## Σ3 (112)[1-10] symmetric tilt CSL boundary in CsCl-type RuAl with Ru substituted by Ni, 0.87 nm² per solute atom
r2SCAN results
remark: not checked against measurements; the host has moments that may be an artifact
E_seg,min (from a substitutional site in bulk RuAl, negative if bound): 0.00 eV